First-principles data

## FeIr3 [No. 221]
MACE-MPA-0 (machine-learned potential) results
mean atomic volume: 14 Å3/atom